Calculated properties

formula & system & functional & remark & result \\
\hline
Sr single atom on defective free-standing 1H-MoSe2 monolayer with one missing Mo atom & - & HSE06+rVV10 on r2SCAN+rVV10 geometries & not checked against measurements; leaving the opening costs more & ΔE‡ for passage through the sheet from the most stable site 1.72 eV \\
Hf0.5Zr0.5O2 (orthorhombic, (100) orientation) on SiO2 (amorphous) & Zr atom (bonded to 1 N at 2.02 Å and 7 O at 2.12 to 2.54 Å; bonded to the added N; 1.4 Å into the orthorhombic Hf0.5Zr0.5O2 from the interface) at an O vacancy with added N (charge +1; 0.6 Å into the orthorhombic Hf0.5Zr0.5O2 from the interface) in a stack & PBEsol ΔSCF on HSE06 geometries & atoms' shifts narrowly missed their lab check; one small model of the interface; the alloy is an ordered stand-in; includes a wider rearrangement of the stack & Zr 3d core-level shift (CLS) referenced to the same atom in the defect-free cell 0.04 eV; Zr 3d core-level shift in the initial-state approximation, with respect to the same atom in the absence of the defect 0.18 eV; final-state contribution to the Zr 3d core-level shift relative to the same atom without the defect -0.14 eV \\
inward diffusion of F at the Ru/Si-terminated CsCl-type RuSi(110) surface & the most weakly bound atom of an adsorbed layer of 5.5 F atoms/nm² (4 per cell), with the others left on the surface, from its most stable site on the surface to that 2.15 to 4.3 Å deep & rev-vdW-DF2 + harmonic transition-state theory & not checked against measurements; metastable, as a structure with another adatom moved lies lower; a lower route may have been missed; a lower minimum on the outer side makes the barrier from there higher; the saddle leads to a state with a displaced host atom; the saddle leads to a state with another adatom moved & log₁₀[k(200 °C)/s⁻¹] -37.5; log₁₀[k(300 °C)/s⁻¹] -28.9; log₁₀[k(400 °C)/s⁻¹] -22.9 \\
CH3O* on Al/Cu-terminated θ-CuAl2(101) & - & rev-vdW-DF2 & this method missed its lab check & formation energy referenced to gas-phase CH4, H2O and H2 -0.19 eV \\
H-adsorbed β-Si3N4(10-10) (1.5 atoms/nm² added to the pristine surface) & reaction H(g) → H(surface), 1.32 nm² slab cell & HSE06//r2SCAN+rVV10 & not checked against measurements & mean energy change of the reaction on going from zero to this coverage -3.92 eV \\
monoclinic ZrO2 & Al–F complex (Al_Zr–F_O), charge +1, spin 1/2, on the O site with 3 Zr at a mean 2.09 Å, about C1 symmetry, nucleus: O with 1 Al at 1.93 Å and 3 Zr at 2.24 to 2.77 Å, 2.38 Å from the atom with the most spin & HSE06 hybrid DFT & a lower, rearranged state exists & isotropic hyperfine parameter a for ¹⁷O -34.6 MHz; ¹⁷O anisotropic hfi parameter (A∥ − a)/2 -32.7 MHz; nuclear quadrupole coupling constant of ¹⁷O -3.29 MHz; electric field gradient asymmetry parameter 0.85; integrated spin magnetization in the atom's Voronoi volume 0.200 electrons; site-projected net spin of s character (PAW sphere) 0.006 electrons \\
reaction HfCpCl2* → HfCpCl* + Cl* on Hf/N-terminated HfN(100) & - & optB88-vdW//rev-vdW-DF2 & this method puts whole depositions too far uphill & reaction energy for separately adsorbed reactants and products -0.01 eV \\
amorphous In-Zn oxide (In:Zn = 2:1) & In atom (bonded to 5 O; 2.74 Å from the defect) at an O vacancy (charge 0; the missing O was bonded to 3 In and 1 Zn; nearest metals Zn at 1.8 Å, In at 1.8 Å, In at 2.5 Å, In at 2.7 Å and Zn at 3.8 Å) & r2SCAN meta-GGA & such values missed their lab check, which had only other elements; a learned potential made the glass; the sign means little, as η is near 1 & ¹¹⁵In quadrupolar coupling constant C_Q 291 MHz; quadrupolar asymmetry parameter η_Q 0.97 \\
interstitial C atom in the vicinity of the a-Al2O3/a-InGaZn4O7 interface & 3.5 Å into the amorphous InGaZn4O7 from interface 2, bonded to 3 O at charge +4, bonded to 1 In + 2 O at charge +2 & HSE06 hybrid DFT & one site in one model; a metastable level; the glass itself may hold the carrier; includes a wider rearrangement of the stack; this method missed its lab check; includes rebonding & configuration-coordinate difference ΔQ between the +3 and +2 charge states 9.2 amu^½ Å \\
α-cristobalite SiO2(101) with a single-silanol density of 4.9 nm⁻² & band of the O-H stretch of weakly hydrogen-bonded OH bonded to Si (one mode per cell) at the reacting site before the step O-Ru(C5H5)* + H2O + H2O → O-Ru(OH)* + CpH + H2O (earlier: RuCp2 binds at O-H and loses Cp as CpH), 1.6 nm² per periodic cell & DFT (PBEsol) & such values missed their lab check in r2SCAN+rVV10 & ω_harm 3468 cm⁻¹ \\
clean AlAs(110) & reaction As4(g) → As4* (adsorption of a growth species), 1.36 nm² cell & r2SCAN+rVV10 & not checked against measurements & adsorption energy (negative if bound) -0.86 eV \\
amorphous In-Ga-Zn-O (In:Ga:Zn = 1:1:2) & O atom (bonded to 2 Ga and 2 Zn; 3.91 Å from the defect) at an O vacancy with one H 3.1 Å away (charge -1; as H on metal; the missing O was bonded to 2 Ga and 1 Zn; the metals nearest to the vacant site are In at 1.8 Å, Zn at 2.1 Å, Ga at 2.7 Å, In at 3.0 Å and Ga at 3.1 Å) & LAK on r2SCAN geometries & such values missed their lab check; a learned potential made the glass; it may ionize in a larger cell; metals trap two of the electrons, and in HSE06 such forms are almost never as stable as charge +1 & ¹⁷O quadrupole coupling C_Q (eQV_zz/h) -1.44 MHz \\